Calculated properties

- CaTlSCl, atomically thin sheet: LAK (remark: doubtful) ionization energy 7.37 eV
- PbZnSeTe, atomically thin sheet, two layers, turned 180°, Se over Te: rVV10 (remark: doubtful) ionization energy 5.37 eV
- Mg₂Ga₂S₅, atomically thin sheet: DFT-LDA ionization energy 5.67 eV
- Te₂Se, atomically thin sheet: HSE06+D3 (remark: doubtful) ionization energy 5.94 eV